Calculated properties

formula, system, theory, remark, result
the reaction cyclo[C(CH2CH3)CH2CH2CH2CH2CH]* → cyclo[C(CH2CH3)CH2CH2CH2CHCH]* + H* on Ru(10-11), -, rev-vdW-DF2, this method missed its lab check, "ETS − EIS, with the adsorbed reactant as initial state 0.11 eV; transition-state energy referenced to the vapor-phase reactant -1.52 eV"
dissociation of adsorbed CH3NHCH into adsorbed CH3NHC and H on Mo(110), -, r2SCAN+rVV10//rev-vdW-DF2, the same calculation in rev-vdW-DF2 missed its lab check, "ETS − EIS, with the adsorbed reactant as initial state 0.35 eV"
elementary step Rh(CH2CHCH2)3* → Rh(CH2CHCH2)2(CH2CHCH)* + H* on H-covered Rh(111) with 12.7 preadsorbed H atoms per nm², slab area 1.57 × 10⁻¹⁴ cm² per cell, optB88-vdW//rev-vdW-DF2, the same calculation in rev-vdW-DF2 missed its lab check on clean surfaces' barriers, "ETS − EIS, with the adsorbed reactant as initial state 0.58 eV; transition-state energy relative to that on the clean surface, both referenced to the gas phase 0.03 eV"
dissociation of adsorbed CH2CHCH(CH2)O into adsorbed CH2CH(O)CHCH and H on Ir(111), -, rev-vdW-DF2, this method missed its lab check, "ETS − EIS, with the adsorbed reactant as initial state 0.57 eV"